Computed values

caesium silver bismuth chloride double perovskite, -1.5% biaxial strain in the (001) plane by SevenNet-0 (machine-learned potential) → ΔE vs. the undeformed cell 1.102 meV/atom, ⟨σ∥⟩ (tension positive) -0.401 GPa
TaVAu4Ni2 in C222, no. 21, on the lattice of TaVPt4Ni2 by HSEsol → near-Fermi-level density of states (DOS, window half-width ≈ 0.2 eV) 0.250 states/eV per atom, spin polarization ratio near the Fermi energy 17.44 %, largest atomic spin magnetic moment 2.218 μB
La4In5Se13 in Pbam, no. 55 by DFT-PBEsol → formation enthalpy -1.2 eV per atom
Lu2ZnGe2 in Immm, no. 71 by DFT-PBEsol → near-Fermi-level density of states (DOS, window half-width ≈ 0.2 eV) 0.659 states/eV per atom, G_Hill 48.03 GPa, Young's modulus E in the Hill approximation 122.0 GPa, VRH Poisson's ratio 0.270, polycrystalline longitudinal elastic wave velocity vl 3.982 km/s, vt (polycrystal) 2.234 km/s
Ca2SnO4 in Pbam, +3% biaxial strain in the (100) plane, other dimensions held by SOGGA → calculated energy gap 2.5 eV [lab value: unstrained Ca2SnO4 (Pbam): band gap 5.05 eV]
C16H12Se2 in P21/c, no. 14 by rVV10 (remark: doubtful: the result may have an error that comes from the set-up or the analysis) → average electron effective mass 6.11 m_0
Ta4Pd in I4/m by PBEsol+DMFT → largest screened d-shell local moment in the paramagnetic phase 0.035 μB, maximum instantaneous local moment of a d shell 0.861 μB, QP mass enhancement 1.006
Nb5Mo4Co in P4/mmm, no. 123 by DFT-r2SCAN → lattice parameter along the a axis 3.206 Å, lattice parameter c 15.77 Å, ρ_calc 9.291 g/cm^3, average distance from each atom to its closest neighbor 2.753 Å
FePtPdCu in I-4m2, no. 119 by vdW-DF2 → volume per atom 15 Å3/atom
Hf3IrAg2Al3 in P-62m, no. 189, at 12 GPa by DFT-r2SCAN → calculated energy gap 0.0 eV
Mn4Cu3Al in Immm by PBEsol+DMFT → calculated energy gap 0.0 eV
Ti4GeC2P in P-6m2 by DFT-r2SCAN → near-Fermi-level density of states (DOS, window half-width ≈ 0.2 eV) 0.379 states/eV per atom
InGa2Se4 in P-42m, no. 111, +2.4% biaxial strain in the (100) plane by DFT-r2SCAN → lattice parameter c 6.319 Å, ρ_calc 4.844 g/cm^3, average distance from each atom to its closest neighbor 2.491 Å, minimum first-shell distance around Se 2.449 Å, largest Se–ligand distance in the first coordination shell 2.716 Å
AgPt7 in R-3m, no. 166 by DFT-PBEsol → volume per atom 15 Å3/atom
Li14P2N6O3 in P-3, no. 147 by DFT-r2SCAN → orientationally averaged effective hole mass (harmonic average) 2.452 m_0
Hf3TiRh4Si4 in Pm, no. 6 by r²SCAN+SOC (remark: doubtful: it includes the strain energy of another functional's geometry) → formation enthalpy -1.1 eV per atom